- Ni2GaS3 (Cc), neutral S_Ni defect (site 1 of 2), 36-atom host supercell, chemical potentials taken from the elemental phases: WC (remark: doubtful: it includes the strain energy of another functional's geometry) formation enthalpy 1.38 eV
- Cs2SnCl3Br (I4mm), (100) facet, 11.0 Å thick film: r²SCAN electron affinity 2.22 eV
- MgZrPd2 (Fm-3m), (110) facet, 4.6 Å thick film: GGA-PBEsol surface formation energy 1.46 J m-2
- Ni4CuAl3 (P4/mmm), (110) facet, 10.2 Å thick film: PET-OMat-S (machine-learned potential) surface formation energy 1.62 J m-2